Calculated properties

formula & space group & case & method & formation energy of a 5 nm nanoparticle from MLIP-relaxed slabs (no DFT relaxation) [eV/atom] \\
\hline
Rb2Ba4Mn5TeO18 & P-3m1, #164 & face: (1 1 6) & r2SCAN+U, with faces that a learned potential relaxed and DFT didn't & -2.143 \\
Y3O & R-3c, #167 & - & r2SCAN, with faces that a learned potential relaxed and DFT didn't & -1.313 \\
In3Bi & I-42d, #122 & face: (0 0 1) & r2SCAN+rVV10, with faces that a learned potential relaxed and DFT didn't & 0.129 \\
Pr2CoRu3Si4 & P-4m2 & - & r2SCAN, with faces that a learned potential relaxed and DFT didn't & -0.562 \\
CsCdGa3Sn4Te4 & P-3m1, #164 & - & r2SCAN+rVV10, with faces that a learned potential relaxed and DFT didn't & -0.246 \\
TbCu2Tl & Fm-3m, #225 & face: (1 0 0) & PBEsol, with faces that a learned potential relaxed and DFT didn't & -0.015 \\
LaGaSb2 & Cmcm & - & r2SCAN+rVV10, with faces that a learned potential relaxed and DFT didn't & -0.657 \\
andradite garnet Ca3Fe2Si3O12 & - & - & r2SCAN+U+rVV10, with faces that a learned potential relaxed and DFT didn't & -2.816 \\
Ta3Ir & Pm-3n, #223 & - & PBEsol, with faces that a learned potential relaxed and DFT didn't & -0.045 \\
Cu2Ta3HS6 & P63/mcm & face: (0 0 1) & r2SCAN+rVV10, with faces that a learned potential relaxed and DFT didn't & -0.786 \\
VRuSi & Pnma, #62 & face: (1 1 2) & r2SCAN, with faces that a learned potential relaxed and DFT didn't & -0.286 \\
Sr2Rh2Zn & P-3m1 & - & r2SCAN+rVV10, with faces that a learned potential relaxed and DFT didn't & -0.117 \\
Zn3FeO4 & Pmn21 & - & r2SCAN+U, with faces that a learned potential relaxed and DFT didn't & -1.501 \\
Na2Sr4Zn5Si5 & R3m, #160 & - & r2SCAN+rVV10, with faces that a learned potential relaxed and DFT didn't & -0.293 \\
KCuIn2S4 & I-42m, #121 & face: (0 0 1) & PBEsol, with faces that a learned potential relaxed and DFT didn't & -0.546 \\
CsAg2Zn2AsTe2 & P-4m2, #115 & face: (0 0 1) & r2SCAN+rVV10, with faces that a learned potential relaxed and DFT didn't & -0.315 \\